a substitutional fluorine impurity (F_O) in amorphous InGaZnO4 prepared by melt quenching at 3 K/ps (charge -1, as a fluoride ion, with two electrons trapped near it, with F bonded to Zn at 2.08 Å, In at 2.16 Å, In at 2.42 Å) was studied in r2SCAN (remark: a learned potential made the glass), where its highest harmonic LVM wavenumber of the defect in a rigid host equals 378 cm⁻¹ and its Bader charge on that F atom equals -0.80 e.